Calculated properties

compound; space group; case; method; surface energy σ [J/m^2]
Zn4MoHf; F-43m; (210)-oriented surface; r2SCAN; 2.08